{"compound": "orthorhombic Cu1 La1 Si1 Ti1", "space_group": "No. 65", "system": "without spin polarization", "method": "r²SCAN", "E_form [eV/atom]": -0.48}
{"compound": "hexagonal Nb3 Se6 Ta1 Te2 Ti1", "space_group": "No. 194", "method": "GGA-PBEsol", "B0 [GPa]": 81}
{"compound": "Fe3Co2", "space_group": "R-3m", "experimental value": "Fe3Co2 (Im-3m): saturation magnetisation 2.45 T (film, electrodeposited with 3 g/L reducer additive, unannealed, under 0.8% boron, VSM)", "method": "r²SCAN", "maximum local moment m_max [Bohr magnetons]": 3.05, "saturation magnetic polarisation Js [T]": 2.44, "Fermi-level spin polarization magnitude [%]": 48, "min(E_non-FM) − EFM [meV per magnetic atom]": 163}
{"compound": "bixbyite Ti2O3", "method": "HSE", "remark": "the magnetic order is undecided", "net magnetic moment μ [μB per atom]": 0.10}
{"compound": "rhombohedral Ca3 O6 Sc2(21-31) surface", "space_group": "No. 167", "method": "r²SCAN", "surface energy [J m⁻²]": 1.22}
{"compound": "trigonal Al1 C3 N3 S3", "space_group": "No. 162", "method": "r2SCAN+rVV10", "average volume per atom [Å³ per atom]": 15.7}
{"compound": "rhombohedral Sb2 Sr2 Te3", "space_group": "No. 166", "method": "HSE06 with spin-orbit coupling", "ΔEg (smallest vertical gap minus band gap, HSE06 with SOC) [eV]": 0.06, "SOC-induced band gap narrowing (HSE06) [eV]": -0.48, "HSE06 gap w/o SOC [eV]": 0.00}
{"compound": "YAu3O3", "space_group": "C2/m", "method": "r²SCAN", "density [g/cm3]": 11.37, "energy above the lowest-energy combination of other phases [meV per atom]": 85, "E_coh per atom [eV/atom]": 4.67, "density of states at the Fermi level [per eV per atom]": 0.17}
{"compound": "tetragonal Mg1 O8 Pd1 W2", "space_group": "No. 131", "method": "HSE", "calculated bandgap [eV]": 3.81}
{"compound": "cubic In3 Li3 Sn5(111) surface", "space_group": "No. 215", "method": "r2SCAN+rVV10", "surface energy [J m⁻²]": 0.63}
{"compound": "orthorhombic Bi1 O6 Y3", "space_group": "No. 73", "method": "r2SCAN+rVV10", "average volume per atom [Å³ per atom]": 15.4}
{"compound": "Ti2SiN4", "space_group": "R-3", "method": "r²SCAN", "net magnetic moment μ [μB per atom]": 0.00}